Computed values

With HSEsol+SOC, we obtain for a film with its surfaces parallel to the (100) planes of CaAu$_2$GaAl (roughly 8 Å in thickness, outermost Al sites occupied by Mg) a calculated band gap of 0.00 eV.

With PET-OMat-S (machine-learned potential), we obtain for the NpAsS (100) surface [P4/nmm, tetragonal] (7.6 Å slab) a surface energy per unit area of 1.00 J m⁻².

Measurements on NiCl2 (hexagonal, R-3m) find a density of 3.55 g/cm³ (298 K). With r2SCAN+rVV10, we obtain for nickel(II) chloride (NiCl$_2$) [P6$_3$mc, hexagonal] a cell length a of 3.450 Å, a cell parameter along the c axis of 11.44 Å, a D$_{calc}$ of 3.651 g/cm³, a mean nearest-neighbor separation of 2.389 Å and a mean interlayer distance of 5.719 Å.

With DFT (r2SCAN), we obtain for a neutral missing zirconium atom (VZr) (site 2 of 3) in Zr$_{10}$Ga$_6$C [P$\bar{3}$1m, trigonal] (34 atoms/cell) a D(E) averaged from about 0.4 eV below to about 0.4 eV above E$_F$ of 0.763 states/eV per atom.